Simulation summary

w-indium mononitride, interstitial Fe atom (Fe_i), q = +2, S = 4/2, without phonon–carrier scattering, n_def = 1×10²⁰ cm⁻³ / HSE06 (partly with r2SCAN force constants) + T-matrix and Boltzmann transport (remark: the same calculation in r2SCAN missed its lab check on dopants that give free carriers; the defect's scattering is probably a little low; leaves out scattering by the defect's spin or reorientation) / mean phonon-defect scattering rate (0.5 THz) 0.016 ns⁻¹ / mean phonon-defect scattering rate (1 THz) 0.32 ns⁻¹ / mean phonon-defect scattering rate (1.5 THz) 2.3 ns⁻¹ / mean phonon-defect scattering rate (2 THz) 15 ns⁻¹ / mean phonon-defect scattering rate (3 THz) 91 ns⁻¹ / mean phonon-defect scattering rate (4 THz) 97 ns⁻¹